Simulation summary

amorphous InGaZnO4 (cooled at 3 K/ps), In atom (neighbours O at 2.09, 2.11, 2.11, 2.16 and 2.39 Å; nearest metal Zn at 3.13 Å; 3.92 Å from the defect) at interstitial H (charge +1; as a hydroxyl; nearest metals Zn at 2.3 Å, Ga at 2.4 Å, Zn at 2.4 Å, In at 2.6 Å and Zn at 2.7 Å); LAK on r2SCAN geometries (remark: such values missed their lab check, which had only other elements; a learned potential made the glass; the sign means little, as η is near 1); ¹¹⁵In quadrupolar coupling constant C_Q 244 MHz; asymmetry parameter of the nuclear quadrupole interaction 0.99